Simulation summary

Task: estimate the r2SCAN on HSE06 geometries result for Ti$_{\mathrm{Hf}}$ in monoclinic HfO$_2$ (charge -1, spin 1/2, about C1 symmetry, nucleus: Hf with 7 O at 2.04 to 2.29 Å, 3.22 Å from the atom with the most spin) (remark: hardly checked against measurements for such a metal; the isotropic part lacks core polarization).
Answer: isotropic ¹⁷⁷Hf hyperfine coupling a 3.41 MHz and axial ¹⁷⁷Hf hyperfine coupling b (A∥ = a + 2b) 0.15 MHz

Task: estimate the DD-PBE0 on HSE06 geometries result for La on Zr's site in HfZrO4 (space group Pc) (polar orthorhombic phase, Hf and Zr in alternate (001) planes, charge 0, spin 1/2, about C1 symmetry, nucleus: Hf with 7 O at 2.02 to 2.27 Å, 4.02 Å from the atom with the most spin) (remark: a lower, rearranged state exists; the isotropic part lacks core polarization).
Answer: isotropic ¹⁷⁷Hf hyperfine coupling a 15.7 MHz and axial ¹⁷⁷Hf hyperfine coupling b (A∥ = a + 2b) 5.01 MHz